First-principles data

Crystal; Symmetry; Functional; net spin moment [μB/atom]; measured
SrPb2OsO6; P21/c; r²SCAN; 0.2; -
NiFe2; Immm, no. 71; r²SCAN; 2.2; -
PuNiAcO6; P312, no. 149; r2SCAN+U; 0.0; -
L21 SnCo2Sc; -; r²SCAN; 0.0; saturation moment per atom 0.255 μB (at 4.2 or 5 K)